Simulation summary

gas-phase electron–SiHBr2I collision process yielding the SiHBr2⁺ fragment ion, a neutral I atom and 2 free electrons; PBE0-D3(BJ)//ωB97X-D3(BJ) (remark: not checked against measurements); thermochemical threshold at 0 K: 10.75 eV
gas-phase dissociative electron attachment e⁻ + MoCpH(CO)2 → MoH(CO)2⁻ + Cp; PBE0-D3(BJ)//ωB97X-D3(BJ) (remark: not checked against measurements; a ground state's spin is unsure); thermochemical threshold at 0 K: 2.62 eV
gas-phase dissociative ionization e⁻ + InCl2(OEt) → InCl2⁺ + OEt + 2 e⁻; r2SCAN-D4//ωB97X-D3(BJ) (remark: not checked against measurements; a structure keeps a stray imaginary mode); thermochemical threshold at 0 K: 10.89 eV
the gas-phase dissociative electron attachment e⁻ + PO(OH)2 → P(OH)2⁻ (as loosely held pieces) + O; r2SCAN-D4//ωB97X-D3(BJ) (remark: not checked against measurements; a ground state's spin is unsure); thermochemical threshold at 0 K: 4.89 eV
gas-phase dissociative electron attachment e⁻ + AlH(NEtMe) → AlH⁻ + NEtMe; r2SCAN-D4//ωB97X-D3(BJ) (remark: not checked against measurements); thermochemical threshold at 0 K: 2.17 eV
gas-phase ion-pair formation e⁻ + Rh(hfac)(C2H4) → Rh(hfac)⁻ + C2H4⁺ + e⁻, hfac: hexafluoroacetylacetonato; PBE0-D3(BJ)//ωB97X-D3(BJ) (remark: not checked against measurements); thermochemical threshold at 0 K: 10.34 eV
the gas-phase dissociative ionization e⁻ + PO(OMe) → PO⁺ + OCH3 + 2 e⁻; B2GP-PLYP-D3(BJ)//ωB97X-D3(BJ) (remark: not checked against measurements); thermochemical threshold at 0 K: 12.64 eV
NCO⁺ + SeCl + 2e⁻ fragmentation channel of gas-phase SeCl(NCO) under electron impact; PBE0-D3(BJ)//ωB97X-D3(BJ) (remark: not checked against measurements); thermochemical threshold at 0 K: 14.22 eV